First-principles data

the baddeleyite-type hafnium dioxide(001) surface (5.3 Å film) was studied in DFT-PBEsol (remark: doubtful: a label or description may not fit the structure that was computed), where its calculated band gap equals 4.3 eV. As measured, bulk HfO2 (monoclinic, P21/c) has a band gap of 5.7 eV.

magnesia was studied in RPBE+D3, where its calculated band gap equals 4.8 eV. In the lab, MgO (Fm-3m) shows a band gap of 7.83 eV.

the In3PAsSb(100) surface (No. 44) (6.5 Å film) was studied in DFT-HSE06, where its calculated band gap equals 0.8 eV.

Within DFT-PBEsol, the K2NiF4-type dibarium stannate(001) surface (13.3 Å film) is found to have a calculated band gap of 2.5 eV.

Sc4InN5 (Immm) was studied in DFT (LDA), where its calculated band gap equals 0.5 eV.

Within DFT-PBEsol, the ordered Hf0.5Ti0.5O2(010) surface (No. 11) (5.8 Å film) is found to have a calculated band gap of 4.2 eV. Experimentally, Hf0.5Ti0.5O2 (orthorhombic, Pbcn) has an optical gap of 3.42 eV (film, as deposited, indirect allowed transition, XPS Hf:Ti 0.48:0.52, optical absorption).

the 4H-germanium(0001) surface (No. 194) (20.0 Å film, hydrogen-capped) was studied in HSEsol, where its calculated band gap equals 0.6 eV.

RbK3Hg2O4 (No. 38) was studied in mBJ, where its calculated band gap equals 3.6 eV.

Within DFT-PBE, the (100) surface of CoNiCu (Imm2) (6.1 Å film) is found to have a calculated band gap of 0.0 eV.

Within PBE0, ordered HgTe0.5S0.5 (No. 115) is found to have a calculated band gap of 0.0 eV.

ordered Sn0.75Ge0.25Se2 (No. 164) was studied in DFT (LDA), where its calculated band gap equals 0.0 eV.

lithium nitrate (No. 167) was studied in DFT (LDA), where its calculated band gap equals 3.1 eV.